DFT results

We ran r2SCAN on tungsten replacing chromium (WCr) (site 1 of 2) in AgBiCr2O8 (I-4, no. 82) (1 of 8 replaced) (remark: doubtful) and found that its substitution energy is -2.04 eV.
When zinc replacing aluminum (ZnAl) (11-fold site) in ZrPdAl5 (P4/mmm, no. 123) (1 of 20 replaced) is calculated with HSE06, the substitution energy is -0.05 eV.
We ran r2SCAN on phosphorus replacing sulfur (PS) (next to 2 S) in NaTlS3 (Cm, no. 8) (1 of 18 replaced) and found that its substitution energy is 0.00 eV.
When beryllium replacing nickel (BeNi) in B20 NiSi (P213, no. 198) (1 of 16 replaced) is calculated with PBEsol, the substitution energy is 2.21 eV.